Within transition-state theory on rev-vdW-DF2//r2SCAN+rVV10 (no better than guessing on published processes), the initial uptake of bis(tert-butylimido)bis(dimethylamido)molybdenum after the inhibitor ethanol (100 Pa; a layer with a one-molecule gap in each cell wherever it stays) on pristine TiN(100) against an amorphous SiO2 surface carrying 4.1 OH groups per nm² (precursor at 10 Pa) (remark: this method missed its lab check on sticking probabilities; first steps on ideal surfaces, not a film's selectivity; one patch of a glass that a learned potential made; the limits are for a further step that takes 1 s or no time; the slab has a lower form; this approach missed its lab check on selectivity; uptake on SiO2 may be too high; uptake on TiN(100) may be too low) is found to have a log₁₀ of uptake rate on TiN(100) over SiO2 (lower limit, 150 °C) of -33.0, a log₁₀ of uptake rate on TiN(100) over SiO2 (lower limit, 250 °C) of -31.1, a log₁₀ of uptake rate on TiN(100) over SiO2 (lower limit, 350 °C) of -29.8, an upper limit of the common logarithm of the ratio of the uptake rate on the (100) surface of TiN to that on SiO2 at 150 °C of -30.4, an upper limit of the common logarithm of the ratio of the uptake rate on the (100) surface of TiN to that on SiO2 at 250 °C of -26.7 and an upper limit of the common logarithm of the ratio of the uptake rate on the (100) surface of TiN to that on SiO2 at 350 °C of -24.2.